Crystal & System & Method & Remark & Cu 2p3/2 BE (vs. EF, one-point calibration to experiment) [eV] & Cu 2p3/2 binding energy shift relative to the substrate peak [eV] \\
\hline
clean Cu(111) surface & surface Cu atom (bonded to 9 Cu, and to O of the adsorbate; 0.1 Å above the adsorbate-free surface's top heavy atom) beside intact adsorbed acetylacetone (enol), surface coverage 1.14 nm⁻² & RPBE ΔSCF on r²SCAN+rVV10 geometries & its lab check passed, but had no case like this & 932.46 & -0.35 \\